harmonic transition-state theory on RPBE//rev-vdW-DF2 predicts that the reaction Mo(CH2CHCH2)Cp(CO)2* → Mo(CH2CHCH2)(CO)2* + (Cp)* on Mo(321) has a log10 kb (s⁻¹ per site, unit coverages) at 300 °C of -8.7 and a log10 of the reaction probability per incident gas molecule at 300 °C of 0.0.
r2SCAN with half a core hole predicts that an O atom (neighbours Ga at 1.83 Å (which has 4 O), Zn at 1.93 Å (5 O), In at 2.25 Å (6 O)) in amorphous 2:1:1 indium-gallium-zinc oxide (pristine, quenched model 8, 1 eV broadening, energies calibrated against the measured ZnO peak) (remark: not checked against measurements; a learned potential made the glass) has an O K-edge absorption cross section at the 1st of 2 peaks of 1.25 Mb and a cross section at the 2nd of 2 maxima in the O K-edge NEXAFS of 0.58 Mb.